First-principles data

| Crystal | Symmetry | System | Method | Conductivity effective mass at an electron concentration of 10²⁰ cm⁻³ and 300 K [m_0] | Peak thermoelectric power factor (PF) for electrons at 300 K with a constant relaxation time of 10 fs [μW/(cm K²)] | Maximum n-type power factor along the best axis at 300 K (τ = 10 fs) [μW/(cm K²)] | p-type conductivity mass at 300 K and a doping level of 10²⁰ cm⁻³ [m_0] | p-type PF_max (300 K, τ = 10 fs) [μW/(cm K²)] | Best-axis power factor S²σ at optimal hole doping at 300 K for a relaxation time of 10 fs [μW/(cm K²)] |
|---|---|---|---|---|---|---|---|---|---|
| Zr3Pt2CuIn2Sb | I-4m2 | temperature: 300, doping: 20 | r2SCAN with spin-orbit coupling | 0.77 | 5.9 | 8.5 | 1.39 | 8.9 | 10.4 |
| Ge$_2$MoN$_4$ | P$\bar{6}$m2 | temperature: 300, doping: 20 | r2SCAN with spin-orbit coupling | 0.61 | 7.2 | 10.7 | 1.77 | 4.0 | 4.6 |
| InNbN$_2$ | P6$_3$/mmc | temperature: 300, doping: 20 | r2SCAN with spin-orbit coupling | 0.51 | 14.9 | 15.9 | 0.83 | 4.3 | 5.0 |
| antiperovskite Ca$_3$SbN | - | temperature: 300, doping: 20 | r2SCAN with spin-orbit coupling | 0.35 | 5.3 | 5.3 | 0.37 | 3.5 | 3.5 |
| CsLiAl$_4$Sb$_2$Te$_4$ | I$\bar{4}$m2 | temperature: 300, doping: 20 | r2SCAN with spin-orbit coupling | 0.41 | 2.3 | 3.3 | 1.34 | 10.3 | 15.5 |
| NaNbTe2 | P-6m2 | temperature: 300, doping: 20 | r2SCAN with spin-orbit coupling | 0.55 | 18.2 | 25.6 | 0.70 | 8.7 | 9.4 |